Calculated properties

orthorhombic Ti$_{2}$NbVO$_{8}$(010) (Imm2), film thickness 9.8 Å; DFT (PBEsol); total magnetic moment per atom 0.2 μ_B/atom